DFT results

Q: What does r²SCAN give for CoNd₂S [Cmcm]?
A: The G is 38 GPa and the E-modulus is 96 GPa.

Q: What does r²SCAN give for CDyK₂O₇P [P2₁/m]?
A: The G is 9 GPa and the E-modulus is 26 GPa.

Task: estimate the r²SCAN result for ZrO2 [P42/nmc].
Answer: G 71 GPa and E-modulus 188 GPa
As measured, it has a Young's modulus of 210 GPa (tetragonal, ceramic, Y2O3-stabilised (Y-TZP)). As measured, ZrO2 (monoclinic, P21/c) has a shear modulus of 96.5 GPa.

Q: What does r²SCAN give for BiPtSe [P2₁3]?
A: The G is 36 GPa and the E-modulus is 97 GPa.

Q: What does r2SCAN+D4 give for ZrGeTe4 [Cmc21]?
A: The G is 18 GPa and the E-modulus is 44 GPa.

Q: What does r²SCAN give for CuLaSi₃Sr [Cmmm]?
A: The G is 61 GPa and the E-modulus is 146 GPa.

Q: What does r²SCAN give for Ga₃Mg₃Zn [C2/m]?
A: The G is 23 GPa and the E-modulus is 61 GPa.

Task: estimate the r²SCAN result for CdMgTe₂ [P4̄m2].
Answer: G 14 GPa and E-modulus 37 GPa

Q: What does r2SCAN+rVV10 give for olivine-type magnesium thioaluminate?
A: The G is 39 GPa and the E-modulus is 100 GPa.

Q: What does r²SCAN give for MnPd4Au3 [I4/mmm]?
A: The G is 42 GPa and the E-modulus is 116 GPa.

Task: estimate the r²SCAN result for NbZn2Ga [P4/mmm].
Answer: G 89 GPa and E-modulus 221 GPa

Q: What does r²SCAN give for GdTl₃ [Pm3̄m]?
A: The G is 20 GPa and the E-modulus is 54 GPa.

Task: estimate the r²SCAN result for delafossite copper(I) gallium oxide.
Answer: G 66 GPa and E-modulus 177 GPa

Q: What does r2SCAN+rVV10 give for mitrofanovite Pt₃Te₄?
A: The G is 35 GPa and the E-modulus is 89 GPa.

Q: What does r²SCAN give for GePtTe [P2₁3]?
A: The G is 74 GPa and the E-modulus is 185 GPa.

Q: What does r²SCAN give for Cs₂ORb₄ [I4/mmm]?
A: The G is 2 GPa and the E-modulus is 5 GPa.

Q: What does r2SCAN+U give for ferric antimonate [I4₁md]?
A: The G is 103 GPa and the E-modulus is 265 GPa.

Task: estimate the r2SCAN+U+rVV10 result for PbCu2O2 [C2/c].
Answer: G 20 GPa and E-modulus 55 GPa

Q: What does r²SCAN give for CuGe₂Hf₂ [C2/m]?
A: The G is 79 GPa and the E-modulus is 201 GPa.

Q: What does r²SCAN give for GeO₄Si [P3₁21]?
A: The G is 35 GPa and the E-modulus is 83 GPa.

Q: What does r2SCAN+rVV10 give for AgTaWO6 [Ima2]?
A: The G is 53 GPa and the E-modulus is 138 GPa.

Q: What does r²SCAN give for B₅Be₆CsNa₂O₁₅ [C2]?
A: The G is 42 GPa and the E-modulus is 111 GPa.

Q: What does r2SCAN+rVV10 give for LiPt [P6̄m2]?
A: The G is 58 GPa and the E-modulus is 151 GPa.

Task: estimate the r2SCAN+U result for Fe₂Mg₃O₇ [Cmc2₁].
Answer: G 78 GPa and E-modulus 202 GPa